crystal & system & functional & remark & ΔE$_{mix}$ vs. isostructural 2D ZrSnS$_4$ and 2D ZrSnSe$_4$ [meV per atom] \\
\hline
Zr$_2$Sn$_2$SeS$_7$ & atomically thin sheet & LDA & doubtful: it includes the strain energy of another functional's geometry & -5.281 \\
ZrSnSe$_3$S & atomically thin sheet & PET-MAD-S 1.6 (machine-learned potential) & - & -8.324 \\